Calculated properties

We ran transition-state theory on ωB97M-V//r²SCAN+rVV10 with a CCSD(T) cluster correction on the etch step (*O)2Si(OH)2 + HF(g) → (*O)2SiF(OH) + H2O(g) (HF replacing OH) on OH-covered amorphous SiO2 (4.1 nm⁻²) (1.45 nm² cell, Si site starting with 1.60, 1.63, 1.64 and 1.64 Å bonds to O) (remark: r2SCAN+rVV10 missed its lab check on barriers; one patch of a glass that a learned potential made; one site of one small amorphous model; the surface is metastable, as it has a lower form) and found that its log10 of the rate in s⁻¹ at which a free site reacts over the barrier with the gas at 1 Torr, 25 °C is -6.0, its log10 of the rate in s⁻¹ at which a free site reacts over the barrier with the gas at 1 Torr, 250 °C is -2.5, its log10 of the rate in s⁻¹ at which a free site reacts over the barrier with the gas at 1 Torr, 600 °C is -0.6, its log10 of the rate constant (s⁻¹) from the adsorbed state at 25 °C is -4.4, its log10 of the rate constant (s⁻¹) from the adsorbed state at 250 °C is 2.6 and its log10 of the rate constant (s⁻¹) from the adsorbed state at 600 °C is 6.2.